Simulation summary

When a fluorine dopant on an oxygen site (FO) in orthorhombic Nb₂O₁₄S₃ (space group #33) (site 4a at 0.12 0.65 0.23) is calculated with r2SCAN with HSE06 band edges (remark: further charges may be stable), the unpaired electrons (charge +1) is 0.00 and the unpaired electrons (charge 0) is 1.
We ran HSE on a lanthanum dopant on a calcium site (LaCa) in monoclinic WCa₃O₆ (space group #14) (site 4e at 0.23 0.06 0.74) (remark: further charges may be stable) and found that its emission width at 300 K (hole capture at charge 0) is 0.69 eV.
When Hf on In's site next to interstitial O in bixbyite In2O3 (space group Ia-3) is calculated with HSE, the binding energy (positive if they attract) (Fermi level at the host's own trapped hole's level) is -0.63 eV, the binding energy (positive if they attract) (Fermi level at mid-gap) is 0.64 eV, the binding energy (positive if they attract) (Fermi level at the conduction band's bottom) is 1.43 eV and the binding energy (positive if they attract) (between neutral defects) is 0.85 eV.
We ran r²SCAN on a (310) slab of cubic Ge₃N₄ (space group #220) (2 Ge termination above N, from the bulk band edges) and found that its electron affinity is 3.75 eV.
We ran r²SCAN on a (110) slab of cubic Ru₄ThP₁₂ (space group #204) (half a plane of P termination above P, from the bulk band edges) and found that its electron affinity is 4.67 eV.
When a magnesium dopant on a scandium site (MgSc) in zircon-type ScPO₄ (space group #141) (in the growth that favours it most) is calculated with r2SCAN with HSE06 band edges (remark: further charges may be stable), the formation energy with Fermi level at valence band top (charge 0) is 2.13 eV and the formation energy with Fermi level at valence band top (charge -1) is 3.15 eV.
When N/P site exchange in wurtzite-derived Zn₂PN₃ (charge: 0) is calculated with r²SCAN, the energy to exchange two nearby atoms is 7.73 eV.
We ran r²SCAN on a (100) slab of B2 BePd (half a plane of Be termination above Pd) and found that its tensile surface stress averaged over directions is 2.6 N/m.
When a strontium vacancy (VSr) in orthorhombic MgCaSrSbAs (space group #36) (in the growth that favours it most) is calculated with r2SCAN+rVV10 with HSE06 band edges (remark: further charges may be stable), the formation energy with Fermi level at valence band top (charge +2) is 3.58 eV, the formation energy with Fermi level at valence band top (charge +1) is 4.27 eV, the formation energy with Fermi level at valence band top (charge 0) is 3.80 eV, the formation energy with Fermi level at valence band top (charge -1) is 3.89 eV and the formation energy with Fermi level at valence band top (charge -2) is 4.10 eV.
When a neutral oxygen vacancy (VO) in orthorhombic Ca₃SiO (space group #62) (O-rich) is calculated with r²SCAN, the unrelaxed formation energy is 7.42 eV and the change of net moment is 0.0 μB.
When a (331) slab of K2PtCl6-type ZrRb₂Cl₆ (2 Cl (out of RbCl₃) termination above RbCl (out of RbCl₃) and Zr) is calculated with r2SCAN+rVV10, the surface energy is 0.18 J/m2.
When Si on Zn's site in ZnSiAsP (space group I212121) (in the growth that favours it most) is calculated with r2SCAN with HSE06 band edges, the formation energy with Fermi level in mid gap is 1.32 eV.
When a (010) slab of monoclinic Ti₂BaO₅ (space group #12) (Ti2BaO5 termination above Ti2BaO5, from the bulk band edges) is calculated with r²SCAN, the ionization energy is 5.40 eV.
When N on S's site in NaLuS2 (space group R-3m) is calculated with r2SCAN with HSE06 band edges, the transition level above valence band (0/-1) is 0.77 eV and the transition level below conduction band (0/-1) is 2.51 eV.
When a (0001) slab of trigonal Cu₂Mg₂Sr₃P₄ (space group #164) (Mg termination above P, from the bulk band edges) is calculated with HSE, the ionization energy is 2.87 eV.
When the (001) surface of Gd3BiO7 (space group P-1) (ending in half a plane of Bi over 2 O, from the bulk band edges) is calculated with HSE, the electron affinity is 3.28 eV.